DFT results

strontium magnesium silicide (Sr₂Mg₅Si₃) (No. 35), Y_Sr defect (12-fold site), 1 in 6
functional: rMS-RPBEl
mean density of states in a window of roughly ±0.4 eV centred on E_F: 0.297 states/eV per atom

strontium iridium arsenide (SrIr₂As₂) (No. 139), Si_As defect, 1 in 10
functional: BEEF-vdW
mean density of states in a window of roughly ±0.4 eV centred on E_F: 0.447 states/eV per atom

Pd-Ag-Au compound Pd₁₀AgAu (No. 123)
functional: HSE03
mean density of states in a window of roughly ±0.4 eV centred on E_F: 1.062 states/eV per atom

Ti-W-Mo-Co compound TiWMo₂Co₁₂ (No. 187), vanadium replacing Mo, 1 in 6
functional: DFT-HSE06
mean density of states in a window of roughly ±0.4 eV centred on E_F: 0.436 states/eV per atom